DFT results

[HSE06 + SOC] defect chalcopyrite HgGa2Se4 [I-4, tetragonal], hole carriers: thermoelectric power (TEP) at 600 K with doping of 1e+18 per cubic centimetre = 595 uV/K, thermoelectric power (TEP) at 600 K with doping of 1e+19 per cubic centimetre = 402 uV/K, thermoelectric power (TEP) at 600 K with doping of 1e+20 per cubic centimetre = 235 uV/K, thermoelectric power (TEP) at 600 K with doping of 1e+21 per cubic centimetre = 111 uV/K
[r2SCAN+U] orthorhombic V2O3 [Iba2, orthorhombic]: shortest V–O distance = 1.96 angstrom
[r2SCAN+rVV10 and r2SCAN] orthorhombic Sc2TeSe2 [Immm, orthorhombic]: mean polar LO phonon energy = 34 meV
[DFT (r2SCAN)] hexagonal Ru2B3 [P63/mmc, hexagonal]: plasma frequency along the a axis = 5.2 eV, plasma frequency ω_p along c = 4.3 eV
[DFT (r2SCAN)] orthorhombic Pt2GaCrO8 [Cmmm, orthorhombic], at 600 K (remark: metallic, and in good metals electrons carry most of the heat; the lattice part leaves out scattering by electrons, so may be too high): lattice thermal conductivity along the a axis within a single 100 nm grain = 7.8 W m⁻¹ K⁻¹, κ_L along b in a single 100 nm grain = 6.1 W m⁻¹ K⁻¹, c-axis κ_ph within one 100 nm crystallite = 15 W m⁻¹ K⁻¹
[hybrid DFT (HSE06)] BaLa2O4 [Pnma], La 3d5/2 core level: E_B referred to the valence-band maximum (VBM) = 826.57 eV
[HSE06 + SOC] orthorhombic Ca2MgAs2 [Cmc21, orthorhombic]: undoped electrical conductivity over relaxation time along the a axis at 900 K = 0.00013 ×10¹⁸ per Ω m s, undoped electrical conductivity over relaxation time along the b axis at 900 K = 4.1e-05 ×10¹⁸ per Ω m s, c-axis electrical conductivity per relaxation time σ/τ of the undoped material at 900 K = 4.2e-05 ×10¹⁸ per Ω m s
[HSE06 + SOC] NaMgBO3 [C2/c], electrons: thermoelectric power (TEP) at 600 K with doping of 1e+18 per cubic centimetre = -488 uV/K, thermoelectric power (TEP) at 600 K with doping of 1e+19 per cubic centimetre = -293 uV/K, thermoelectric power (TEP) at 600 K with doping of 1e+20 per cubic centimetre = -120 uV/K
[DFT (r2SCAN)] tetragonal Zn3P2S8 [P-4n2, tetragonal]: frequency of the strongest IR mode = 539 cm-1, I_IR of the strongest band = 972 km/mol, IR intensity summed over all modes = 4254 km/mol, highest infrared-active longitudinal optical mode frequency = 629 cm-1
[r2SCAN+rVV10] tetragonal AgCuInGaTe4 [I-4, tetragonal]: Ag RMS displacement per axis at 298 K = 0.158 angstrom, Cu RMS displacement per axis at 298 K = 0.141 angstrom, In RMS displacement per axis at 298 K = 0.125 angstrom, Ga RMS displacement per axis at 298 K = 0.118 angstrom, Te RMS displacement per axis at 298 K = 0.117 angstrom
[r2SCAN+rVV10] monoclinic SI2O6 [C2/c, monoclinic]: phonon cut-off frequency ν_max = 1148 cm-1, ω_LO,max at Γ = 1148 cm-1
[r2SCAN+U] triclinic MgNi2AsO6 [P1, triclinic]: Mg RMS displacement per axis at 298 K = 0.070 angstrom, Ni RMS displacement per axis at 298 K = 0.059 angstrom, As RMS displacement per axis at 298 K = 0.053 angstrom, O RMS displacement per axis at 298 K = 0.067 angstrom
[DFT (r2SCAN)] CoSbS [Pbca]: highest infrared-active longitudinal optical mode frequency = 356 cm-1
[DFT (r2SCAN)] orthorhombic Mn3B4 [Immm, orthorhombic]: axial thermal expansivity (1/a)(da/dT) at 300 K = 6.1 ppm/K, α_b (300 K) = 9.9 ppm/K, c-axis CTE at 300 K = 6.0 ppm/K
[DFT (r2SCAN)] tetragonal YRu2Al2B [P4/mmm, tetragonal]: superconducting gap parameter Δ = 0.039 meV, λ_L = 59 nm, coherence length ξ = 1800 nm, electronic specific heat coefficient γ including electron-phonon enhancement = 8.2 mJ/(K² mol of formula units), density of states at the Fermi level for both spins = 0.42 per eV per atom, plasma frequency ω_p = 3.9 eV
[HSE06 + SOC] BiTaO4 [Pnc2], electrons: thermoelectric power (TEP) at 300 K with doping of 1e+18 per cubic centimetre = -641 uV/K, thermoelectric power (TEP) at 300 K with doping of 1e+19 per cubic centimetre = -444 uV/K, thermoelectric power (TEP) at 300 K with doping of 1e+20 per cubic centimetre = -252 uV/K, thermoelectric power (TEP) at 300 K with doping of 1e+21 per cubic centimetre = -88 uV/K